Computed values

Crystal  Case  Functional  Remark  C_Q(¹⁷O) [MHz]  Asymmetry parameter η of the electric field gradient tensor
a-InGaZnO₄ at a low density of 5.53 g/cm³  O atom (bonded to 1 In, 2 Ga and 1 Zn; 3.68 Å from the defect) at interstitial H (charge -1; as a hydroxyl; nearest metals Ga at 2.4 Å, Ga at 2.5 Å, Zn at 2.5 Å, Zn at 2.7 Å and In at 2.9 Å)  DFT-r2SCAN  such values missed their lab check; a learned potential made the glass; metals trap two of the electrons, and in HSE06 such forms are almost never as stable as charge +1; includes a lasting rearrangement of the glass  1.85  0.11